First-principles data

* monoclinic Pt₂TeSSe₂ (space group C2/m, No. 12): PET-OMAD-S (machine-learned potential) (remark: doubtful: it includes the strain energy of another functional's geometry) formation energy referenced to the P2/m phases of PtSSe and PtTeSe 23.59 meV per atom